Computed values

compound & space group & method & result \\
\hline
hexagonal ReTiSi & P-62m & r²SCAN & ρ × λ (worst axis) 60.7 ×10⁻¹⁶ Ω m² \\
monoclinic Ag3GeCl2F6 & C2/m & r²SCAN & ρ × λ (worst axis) 148 ×10⁻¹⁶ Ω m²; transport spin polarization P_t -73 % \\
monoclinic ZnAu2La8 & C2/m & r²SCAN & ρ × λ (worst axis) 27.3 ×10⁻¹⁶ Ω m² \\
Ba2Pd3AgSb4 & P-4m2 & r2SCAN+rVV10 & ρ × λ (worst axis) 31.5 ×10⁻¹⁶ Ω m² \\